* reaction in which OH⁻, accompanied by N(CH3)4⁺, splits the Si–N bond of the silicon nitride model fragment Si(NHSiH3)(NH2)2-NH2 in an aqueous medium, 3 further explicit waters, etchant at 1 mol/L, its parts already together, associative path: ωB97M-V/C-PCM//B3LYP-D4 (remark: this method missed its lab check; ωB97M-V's Si-N barriers are far below those from measured etch rates) ΔG‡(25 °C, largest rise from reactants or any earlier minimum) 76.9 kJ mol⁻¹, base-10 logarithm of the per-bond Eyring rate in s⁻¹ at 25 °C and a pre-associated etchant concentration of 1 mol L⁻¹ -0.7
* the aqueous cleavage of the Ge-O bond of Ge(GeH3)2(OH)-OGeH3 (a cluster model of germanium's native oxide) by HF, 3 further explicit waters, etchant at 1 mol/L, an alternative to the lowest path found, associative path: PBE0-D3(BJ)/SMD//B3LYP-D4 (remark: this method missed its lab check) ΔG‡(25 °C, largest rise from reactants or any earlier minimum) 56.8 kJ mol⁻¹
* reaction in which H2SO5 oxidizes the Si-Si bond of the silicon model cluster SiH(SiH3)(OH)-SiH3 in water, 3 further explicit waters, etchant at 1 mol/L, its parts already together, multistep oxidation: ωB97M-V/SMD//B3LYP-D4 (remark: this method missed its lab check; probably too high, as this functional overestimates saddles with a long O-O bond) ΔG‡(25 °C, largest rise from reactants or any earlier minimum) 92.0 kJ mol⁻¹, base-10 logarithm of the per-bond Eyring rate in s⁻¹ at 25 °C and a pre-associated etchant concentration of 1 mol L⁻¹ -3.3
* Zr–N hydrolysis step in wet etching of surface-oxidized zirconium nitride by pure water (ZrF3-NH2 cluster), 3 further explicit waters, in pure water, hydrolysis: DLPNO-CCSD(T)/CBS//B3LYP-D4 plus ωB97M-V/SMD solvation (remark: this method missed its lab check; the metal has fewer neighbors than in many solids, so may react far more easily than its film; the metal may hold too few waters; ωB97M-V's barriers on metals are below measured ones) ΔG‡(25 °C, largest rise from reactants or any earlier minimum) 47.5 kJ mol⁻¹, log₁₀(k_TST/s⁻¹) per bond (pure H₂O, 25 °C) 4.5
* aqueous cleavage of the Si-O bond of SiH(SiH3)2-OH (a cluster model of silicon) by acid hydrolysis with H3O⁺, 3 further explicit waters, etchant at 1 mol/L, associative path: LC-ωPBE-D3(BJ)/SMD//B3LYP-D4 (remark: this method missed its lab check; probably too high, as the hydronium must stay beside the bond) ΔG‡(25 °C, largest rise from reactants or any earlier minimum) 54.6 kJ mol⁻¹, per-bond log10 TST rate (rate in s⁻¹) for 1 M etchant at T = 25 °C 3.2
* Si–Si scission by aqueous HF/H3O⁺ in SiH(OH)2-SiH3 (Si cluster model), 3 further explicit waters, etchant at 1 mol/L, its parts already together, an alternative to the lowest path found, associative path: LC-ωPBE-D3(BJ)/SMD//B3LYP-D4 (remark: this method missed its lab check) ΔG‡(25 °C, largest rise from reactants or any earlier minimum) 122.1 kJ mol⁻¹
* HF2⁻/NH4⁺ etching of the Si-H bond of the SiH2(GeH3)-H cluster (model for SiGe) in water, 3 further explicit waters, etchant at 1 mol/L, its parts already together, associative path: LC-ωPBE-D3(BJ)/SMD//B3LYP-D4 (remark: this method missed its lab check) ΔG‡(25 °C, largest rise from reactants or any earlier minimum) 79.6 kJ mol⁻¹, base-10 logarithm of the per-bond Eyring rate in s⁻¹ at 25 °C and a pre-associated etchant concentration of 1 mol L⁻¹ -1.1
* the aqueous cleavage of the Zr-O bond of Zr(OH)3-OZr(OH)3 (a cluster model of ZrO2) by HF, 6 further explicit waters, etchant at 1 mol/L, a second alternative to the lowest path found, a path on which the metal first binds the new group: LC-ωPBE-D3(BJ)/SMD//B3LYP-D4 (remark: this method missed its lab check; the metal has fewer neighbors than in many solids, so may react far more easily than its film; the metal may hold too few waters; ωB97M-V's barriers on metals are below measured ones; forms with a further bridge, which can be much lower, were left out) ΔG‡(25 °C, largest rise from reactants or any earlier minimum) 53.1 kJ mol⁻¹
* acidic hydrolysis of the Si-Si bond of SiH2F-SiH3 (Si cluster model) by H3O⁺(aq), 3 further explicit waters, etchant at 1 mol/L, an alternative to the lowest path found, direct path with no adduct: r²SCAN-D4/SMD//B3LYP-D4 (remark: this method missed its lab check; probably too high, as the hydronium must stay beside the bond) ΔG‡(25 °C, largest rise from reactants or any earlier minimum) 146.4 kJ mol⁻¹
* the aqueous oxidation of the Ge-Si bond of Ge(SiH3)(OH)2-SiH3 (a cluster model of SiGe) by H2O2, no further explicit waters, etchant at 1 mol/L, multistep oxidation: PBE0-D3(BJ)/SMD//B3LYP-D4 (remark: this method missed its lab check; ωB97M-V's barriers for Ge and SiGe are far above those from measured etch rates) ΔG‡(25 °C, largest rise from reactants or any earlier minimum) 111.4 kJ mol⁻¹, per-bond log10 TST rate (rate in s⁻¹) for 1 M etchant at T = 25 °C -6.7
* aqueous cleavage of the Hf-O bond of Hf(OH)3-OZr(OH)3 (a cluster model of doped or mixed HfO2) by F⁻, 3 further explicit waters, etchant at 1 mol/L, a path on which the metal first binds the new group: ωB97M-V/C-PCM//B3LYP-D4 (remark: this method missed its lab check; the metal has fewer neighbors than in many solids, so may react far more easily than its film; the metal may hold too few waters; ωB97M-V's barriers on metals are below measured ones; forms with a further bridge, which can be much lower, were left out) ΔG‡(25 °C, largest rise from reactants or any earlier minimum) 63.0 kJ mol⁻¹, per-bond log10 TST rate (rate in s⁻¹) for 1 M etchant at T = 25 °C 1.8
* aqueous Si-H bond oxidation of an edge SiH-H on a Si₁₀ cluster model of H-terminated Si(100), by H2O2 (with HF), 3 further explicit waters, etchant at 1 mol/L, its parts already together, one-step oxidation: PBE0-D3(BJ)/SMD//B3LYP-D4 (remark: this method missed its lab check) ΔG‡(25 °C, largest rise from reactants or any earlier minimum) 122.6 kJ mol⁻¹, base-10 logarithm of the per-bond Eyring rate in s⁻¹ at 25 °C and a pre-associated etchant concentration of 1 mol L⁻¹ -8.7
* the aqueous cleavage of the Si-O bond of Si(C(CH3)3)(CH3)2-OSiH3 (a cluster model of a silylated oxide or low-k film) by HF2⁻, 3 further explicit waters, etchant at 1 mol/L, an alternative to the lowest path found, associative path: LC-ωPBE-D3(BJ)/SMD//B3LYP-D4 (remark: this method missed its lab check) ΔG‡(25 °C, largest rise from reactants or any earlier minimum) 111.4 kJ mol⁻¹
* aqueous In-N scission with HCl as the etching species (InCl2(H2O)-NHIn(OH)2(H2O) cluster for InN), 3 further explicit waters, etchant at 1 mol/L, its parts already together, a path on which the metal first binds the new group: LC-ωPBE-D3(BJ)/SMD//B3LYP-D4 (remark: this method missed its lab check; the metal has fewer neighbors than in many solids, so may react far more easily than its film; the metal may hold too few waters; ωB97M-V's barriers on metals are below measured ones; forms with a further bridge, which can be much lower, were left out) ΔG‡(25 °C, largest rise from reactants or any earlier minimum) 67.3 kJ mol⁻¹, base-10 logarithm of the per-bond Eyring rate in s⁻¹ at 25 °C and a pre-associated etchant concentration of 1 mol L⁻¹ 1.0
* the aqueous cleavage of the B-N bond of B(NH2)(OH)-NHB(NH2)2 (a cluster model of boron nitride) by HF, 3 further explicit waters, etchant at 1 mol/L, associative path: DLPNO-CCSD(T)/CBS//B3LYP-D4 plus ωB97M-V/SMD solvation (remark: this method missed its lab check; probably overstates the barrier, as another protonated group would leave first) ΔG‡(25 °C, largest rise from reactants or any earlier minimum) 41.6 kJ mol⁻¹, per-bond log10 TST rate (rate in s⁻¹) for 1 M etchant at T = 25 °C 5.5
* aqueous reaction Si(OH)2F-NHSiH3 + HF + HCl (Si–N cleavage, silicon nitride cluster model), 3 further explicit waters, etchant at 1 mol/L, its parts already together, associative path: LC-ωPBE-D3(BJ)/SMD//B3LYP-D4 (remark: this method missed its lab check; ωB97M-V's Si-N barriers are far below those from measured etch rates) ΔG‡(25 °C, largest rise from reactants or any earlier minimum) 34.1 kJ mol⁻¹, base-10 logarithm of the per-bond Eyring rate in s⁻¹ at 25 °C and a pre-associated etchant concentration of 1 mol L⁻¹ 6.8
* aqueous cleavage of the Si-O bond of Si(OH)2-O in the ring Si(OH)2O(SiH2O)2 (a cluster model of strained SiO2) by HF with HCl, 3 further explicit waters, etchant at 1 mol/L, its parts already together, an alternative to the lowest path found, associative path: r²SCAN-D4/SMD//B3LYP-D4 (remark: this method missed its lab check) ΔG‡(25 °C, largest rise from reactants or any earlier minimum) 59.8 kJ mol⁻¹
* aqueous cleavage of the Si-Si bond of Si(OH)F-Si on an edge of a ten-atom silicon cage capped with H, as on a (100) face (a cluster model of silicon), by water (helped by H3PO4), 3 further explicit waters, etchant at 1 mol/L, associative path: LC-ωPBE-D3(BJ)/SMD//B3LYP-D4 (remark: this method missed its lab check) ΔG‡(25 °C, largest rise from reactants or any earlier minimum) 102.9 kJ mol⁻¹, per-bond log10 TST rate (rate in s⁻¹) for 1 M etchant at T = 25 °C -5.2
* the aqueous oxidation of the Si-H bond of Si(SiH3)3-H (a cluster model of silicon) by H2O2, 3 further explicit waters, etchant at 1 mol/L, one-step oxidation: ωB97M-V/C-PCM//B3LYP-D4 (remark: this method missed its lab check) ΔG‡(25 °C, largest rise from reactants or any earlier minimum) 151.1 kJ mol⁻¹, per-bond log10 TST rate (rate in s⁻¹) for 1 M etchant at T = 25 °C -13.7
* the aqueous cleavage of the Ge-O bond of Ge(OH)3-OSiH3 (a cluster model of SiGe's oxide) by acid hydrolysis with H3O⁺, 4 further explicit waters, etchant at 1 mol/L, associative path: ωB97M-V/C-PCM//B3LYP-D4 (remark: this method missed its lab check; probably too high, as the hydronium must stay beside the bond) ΔG‡(25 °C, largest rise from reactants or any earlier minimum) 57.6 kJ mol⁻¹, per-bond log10 TST rate (rate in s⁻¹) for 1 M etchant at T = 25 °C 2.7
* SiF3-Si(GeH3)3 as a SiGe cluster model, Si-Si bond oxidized by CH3CO3H(aq), 3 further explicit waters, etchant at 1 mol/L, multistep oxidation: ωB97M-V/SMD//B3LYP-D4 (remark: this method missed its lab check) ΔG‡(25 °C, largest rise from reactants or any earlier minimum) 48.1 kJ mol⁻¹, per-bond log10 TST rate (rate in s⁻¹) for 1 M etchant at T = 25 °C 4.4, log k_2 (Eyring, per bond, k_2 in M⁻¹ s⁻¹, 25 °C, infinite dilution) 4.4
* Si-H cleavage reaction between F⁻(aq) and the SiH(GeH3)(OH)-H cluster model of SiGe, 3 further explicit waters, etchant at 1 mol/L, associative path: r²SCAN-D4/SMD//B3LYP-D4 (remark: this method missed its lab check; rough, as its top isn't a saddle) ΔG‡(25 °C, largest rise from reactants or any earlier minimum) 70.1 kJ mol⁻¹, per-bond log10 TST rate (rate in s⁻¹) for 1 M etchant at T = 25 °C 0.5
* aqueous oxidation of the Si-P bond of SiH2(OH)-PH2 (a cluster model of phosphorus-doped silicon) by ClO⁻, 3 further explicit waters, etchant at 1 mol/L, multistep oxidation: ωB97M-V/SMD//B3LYP-D4 (remark: this method missed its lab check; only the oxidant's O transfer was searched, and its Cl transfer may be much faster) ΔG‡(25 °C, largest rise from reactants or any earlier minimum) 47.9 kJ mol⁻¹, per-bond log10 TST rate (rate in s⁻¹) for 1 M etchant at T = 25 °C 4.4, log k_2 (Eyring, per bond, k_2 in M⁻¹ s⁻¹, 25 °C, infinite dilution) 4.4
* aqueous oxidation of the Si-H bond of Si(SiH3)(NH2)(OH)-H (a cluster model of silicon with nitrogen) by HO2⁻, 3 further explicit waters, etchant at 1 mol/L, multistep oxidation: r²SCAN-D4/SMD//B3LYP-D4 (remark: this method missed its lab check; probably overstates the barrier, as another protonated group would leave first; B3LYP-D4 and ωB97M-V disagree, so the saddle may be misplaced) Gibbs free energy barrier at 25 °C (largest rise from the reactants or any preceding minimum, including off-path minima) 38.5 kJ mol⁻¹, per-bond log10 TST rate (rate in s⁻¹) for 1 M etchant at T = 25 °C 6.0
* Ge–O bond cleavage of the Ge(GeH3)(OH)2–OGeH3 cluster (native GeOx model) by HCl in water, 3 further explicit waters, etchant at 1 mol/L, its parts already together, associative path: r²SCAN-D4/SMD//B3LYP-D4 (remark: this method missed its lab check) ΔG‡(25 °C, largest rise from reactants or any earlier minimum) 24.5 kJ mol⁻¹, base-10 logarithm of the per-bond Eyring rate in s⁻¹ at 25 °C and a pre-associated etchant concentration of 1 mol L⁻¹ 8.5
* reaction in which OH⁻, accompanied by N(CH3)4⁺, splits the Si–N bond of the silicon nitride model fragment Si(NHSiH3)F2-NHSiH3 in an aqueous medium, 3 further explicit waters, etchant at 1 mol/L, its parts already together, an alternative to the lowest path found, associative path: LC-ωPBE-D3(BJ)/SMD//B3LYP-D4 (remark: this method missed its lab check; the vibrations don't confirm a saddle; ωB97M-V's Si-N barriers are far below those from measured etch rates) ΔG‡(25 °C, largest rise from reactants or any earlier minimum) 49.4 kJ mol⁻¹
* the aqueous cleavage of the Si-Ge bond of SiH(OH)2-GeH3 (a cluster model of SiGe) by water (helped by NH3), 3 further explicit waters, etchant at 1 mol/L, associative path: ωB97M-V/C-PCM//B3LYP-D4 (remark: this method missed its lab check; ωB97M-V's barriers for Ge and SiGe are far above those from measured etch rates) ΔG‡(25 °C, largest rise from reactants or any earlier minimum) 52.4 kJ mol⁻¹, per-bond log10 TST rate (rate in s⁻¹) for 1 M etchant at T = 25 °C 3.6
* the aqueous cleavage of the Si-Ge bond of Si(GeH3)(OH)F-GeH3 (a cluster model of SiGe) by HF, 3 further explicit waters, etchant at 1 mol/L, associative path: r²SCAN-D4/SMD//B3LYP-D4 (remark: this method missed its lab check; ωB97M-V's barriers for Ge and SiGe are far above those from measured etch rates) ΔG‡(25 °C, largest rise from reactants or any earlier minimum) 56.3 kJ mol⁻¹, per-bond log10 TST rate (rate in s⁻¹) for 1 M etchant at T = 25 °C 2.9
* the aqueous cleavage of the Si-Si bond of SiH(OH)-Si on an edge of a ten-atom cage cut from silicon and capped with H, as on a (100) face (a cluster model of silicon) by water (helped by H3PO4), 3 further explicit waters, etchant at 1 mol/L, associative path: r²SCAN-D4/SMD//B3LYP-D4 (remark: this method missed its lab check) ΔG‡(25 °C, largest rise from reactants or any earlier minimum) 92.8 kJ mol⁻¹, per-bond log10 TST rate (rate in s⁻¹) for 1 M etchant at T = 25 °C -3.5
* acid hydrolysis of the Si–F bond in Si(OH)3-F by aqueous H3O⁺, no further explicit waters, etchant at 1 mol/L, associative path: DLPNO-CCSD(T)/CBS//B3LYP-D4 plus ωB97M-V/SMD solvation (remark: this method missed its lab check; with so few waters the barrier may be far off) ΔG‡(25 °C, largest rise from reactants or any earlier minimum) 153.4 kJ mol⁻¹, per-bond log10 TST rate (rate in s⁻¹) for 1 M etchant at T = 25 °C -14.1
* the aqueous oxidation of the Si-Si bond of Si(SiH3)(OH)2-SiH3 (a cluster model of silicon) by H2O2, 1 further explicit water, etchant at 1 mol/L, multistep oxidation: ωB97M-V/SMD//B3LYP-D4 (remark: this method missed its lab check) ΔG‡(25 °C, largest rise from reactants or any earlier minimum) 105.6 kJ mol⁻¹, per-bond log10 TST rate (rate in s⁻¹) for 1 M etchant at T = 25 °C -5.7, log k_2 (Eyring, per bond, k_2 in M⁻¹ s⁻¹, 25 °C, infinite dilution) -5.7
* aqueous HF2⁻ etch step that cleaves the Si-H bond of SiH(NH2)2-H (a cluster representing H-rich nitride or polysilazane), 3 further explicit waters, etchant at 1 mol/L, associative path: ωB97M-V/SMD//B3LYP-D4 (remark: this method missed its lab check; probably overstates the barrier, as another protonated group would leave first) ΔG‡(25 °C, largest rise from reactants or any earlier minimum) 88.3 kJ mol⁻¹, per-bond log10 TST rate (rate in s⁻¹) for 1 M etchant at T = 25 °C -2.7, log k_2 (Eyring, per bond, k_2 in M⁻¹ s⁻¹, 25 °C, infinite dilution) 5.3